Computed values

alpha-quartz SiO2 [P3221, #154], tin–vacancy complex (Sn_Si–Vac_O), charge +1, spin 1/2, about C1 symmetry, nucleus: O with 2 Si at 1.62 to 1.63 Å, 3.35 Å from the atom with the most spin
functional: r²SCAN on HSE06 geometries
remark: this charge is never the stable one
quadrupole coupling eQVzz/h of ¹⁷O: -5.03 MHz
net spin on the atom (in its Voronoi cell): 0.016 electrons

monoclinic HfO2, silicon–vacancy complex (Si_Hf–Vac_O), charge +1, spin 1/2, on the O site with 3 Hf at a mean 2.08 Å, about C1 symmetry, nucleus: O with 4 Hf at 2.16 to 2.29 Å, 5.89 Å from the atom with the most spin
functional: r²SCAN on HSE06 geometries
remark: this charge is never the stable one
quadrupole coupling eQVzz/h of ¹⁷O: -1.23 MHz
net spin on the atom (in its Voronoi cell): 0.014 electrons